Crystal, Space group, System, Method, Remark, Result
wurtzite GaN, P63mc, "interstitial Co, charge +1, spin 1, about C3v symmetry, nucleus: Ga with 4 N at 1.94 to 1.95 Å, 4.06 Å from the atom with the most spin, mean of 3 alike", PBEsol on HSE06 geometries, -, e²qQ/h for ⁶⁹Ga 8.23 MHz; Voronoi atomic spin population ρ 0.013 electrons
free-standing (011) slab of polar orthorhombic (Pca21) HfO2 with 8 cation layers, -, "P ∥ c, 3 NH3(ads) per face, 37 Å² cell", r²SCAN+rVV10, not checked against measurements, percent change in the distance between cation planes 7 and 8 with respect to the bulk (counting from the positively polarized surface) -5.3 %